First-principles data

Ga2Cu2Sc2Y in R-3m; r2SCAN; width of the photon-energy range with hyperbolic dispersion 0.00 eV; mean interband ε″ (800–2500 nm) 32